DFT results

At the rev-vdW-DF2//r2SCAN+rVV10 level, ZnEt2 adsorbed on fluorinated rutile SnO2(110), with 4.7 terminal F and 4.7 bridging F per nm² (coverage 0.78 per nm², reacted: its Zn on 2 F and 1 O, rearranged, and in the adsorbate 2 Zn-C bonds opened and 1 Zn-H and 1 C-C bonds formed) (remark: not checked against measurements; electrons probably enter the slab's conduction band, so it's sensitive to the cell and method; depends on the slab's thickness; other products may be lower) shows a reactive adsorption energy from the gas (negative if exothermic) of -2.94 eV.

At the RPBE-D3//r2SCAN+rVV10 level, MoF6 adsorbed on fluorinated bixbyite In2O3(111) with 3.4 bridging F per nm² (coverage 0.56 per nm², reacted: split into MoOF5 (with O from the surface, on In) and F (on In), 1 Mo-F bond opened) (remark: not checked against measurements; other products may be lower) shows a reactive adsorption energy from the gas (negative if exothermic) of -1.85 eV.